Calculated properties

[r2SCAN+U] trigonal F6InKNi [P312]: volume = 16.2 Å³/atom
[HSE06] rhombohedral Au3Bi2K3 [R-3m]: calculated smallest direct band-gap energy Eg,dir = 1.22 eV
[r2SCAN] orthorhombic Ca3Li5MnN6 [Pnma]: formation energy per atom = -0.64 eV per atom
[r2SCAN+rVV10] rhombohedral AgI6LiPd [R-3]: magnetization M = 0.00 μB per atom
[r2SCAN+U] triclinic B2CrO6Zr [P-1]: largest atomic magnetic moment = 3.20 Bohr magnetons, saturation magnetic polarisation Js = 0.00 T, min(E_non-FM) − EFM = -1 meV per magnetic atom
[HSE06] rhombohedral ordered HgI1.5Br0.5 [R3m]: calculated bandgap = 2.70 eV
[PBE] Ga2SiTe [I-42d]: volume = 26.7 Å³/atom
[r2SCAN] tetragonal GdPRh [I41md] (remark: the magnetic order is undecided): magnetization M = 0.00 μB per atom
[r2SCAN] hexagonal NbNiSn [P63/mmc], without spin polarization: compression modulus = 161 GPa
[r2SCAN] orthorhombic BeNU2 [Cmcm]: volume = 16.3 Å³/atom
[r2SCAN+rVV10] monoclinic ClF2Ga [C2/m]: volume = 16.0 Å³/atom
[r2SCAN] rhombohedral As2CaGa2 [R-3m]: G-modulus = 44 GPa, Young's modulus = 107 GPa